crystal; system; theory; remark; segregation energy from substitutional solution in the RuAl bulk (negative when the solute is bound) [eV]
substitutional S on the Al site at the Σ3 (112)[1-10] symmetric tilt grain boundary of CsCl-type RuAl; substituting for Al 1.4 Å from the boundary plane, one solute atom per 0.87 nm²; r2SCAN; "not checked against measurements; the host has moments that may be an artifact"; -0.25